First-principles data

- In3ScS6 [No. 146]: r2SCAN+D3(BJ) (remark: doubtful) conduction-band effective mass 0.49 m_0
- Sn4Pb [I4/m]: HSE06 hybrid DFT volume per atom 28.0 Å³ per atom
- Xe [P63/mmc], at 4.5 GPa: sX-LDA calculated Eg (direct) 7.314 eV; vs experiment: Xe (fcc, Fm-3m) at ambient pressure: band gap 9.3 eV
- HgBeC4N4S4 [I-4]: r2SCAN meta-GGA conduction-band effective mass 2.69 m_0